First-principles data

Crystal & Space group & Method & Pb2GeTe3–Pb2GeSe3 mixing energy (Immm endmembers as reference) [meV atom⁻¹] \\
\hline
Pb2GeTeSe2 & C2/m & PET-OMAD-S (machine-learned potential) & -1.017 \\